Simulation summary

The initial uptake of pentakis(dimethylamido)tantalum after the inhibitor aniline (100 Pa; a layer with a one-molecule gap in each cell wherever it stays) on bare W(110) versus methylated amorphous SiO2 (a model of SiOCH), with 2.8 Si-CH3 and 1.4 OH per nm² (precursor at 10 Pa) was studied in transition-state theory on rev-vdW-DF2//r2SCAN+rVV10 (no better than guessing on published processes) (remark: this method missed its lab check on sticking probabilities; first steps on ideal surfaces, not a film's selectivity; one patch of a glass that a learned potential made; the limits are for a further step that takes 1 s or no time; the slab may have a lower form; this approach missed its lab check on selectivity; uptake on SiOCH is rough; uptake on W(110) is rough), where its lower bound on the base-10 logarithm of the uptake rate on W(110) relative to SiOCH at 150 °C equals -9.4, its lower bound on the base-10 logarithm of the uptake rate on W(110) relative to SiOCH at 250 °C equals -11.8, its lower bound on the base-10 logarithm of the uptake rate on W(110) relative to SiOCH at 350 °C equals -13.3, its upper limit of log10 of the uptake rate on W(110) over that on SiOCH at 150 °C equals -8.1, its upper limit of log10 of the uptake rate on W(110) over that on SiOCH at 250 °C equals -8.5 and its upper limit of log10 of the uptake rate on W(110) over that on SiOCH at 350 °C equals -8.6.